First-principles data

Ta2V3Sn (space group P63/mmc) was studied in r²SCAN, where its N(E_F) equals 1.26 per eV per atom.
Within r²SCAN, Ti₄WC₄N (space group #166) is found to have a N(E_F) of 0.33 per eV per atom.